Calculated properties

Task: estimate the HSE06 result for Ti on Mo's site in free-standing monolayer MoS2 (2H) under 4% biaxial tension (remark: such sites, shapes and spins missed their lab check).
Answer: Ti–S bond length to the nearest neighbor (q = -2) 2.44 Å and Bader net charge on titanium in charge state -2 1.75 e

Task: estimate the r2SCAN+rVV10 result for Ti<sub>i</sub> in 1T-hafnium disulfide in P-3m1, #164 (remark: the guest may have taken a host atom's site).
Answer: nearest-neighbor Ti-S distance (charge state +4) 2.33 Å